Simulation summary

Crystal & Symmetry & Functional & Positron lifetime in the perfect crystal [ps] \\
\hline
Ni$_{8}$O$_{7}$ & P$\bar{3}$m1, #164 & r2SCAN, with the LDA for the positron & 113 \\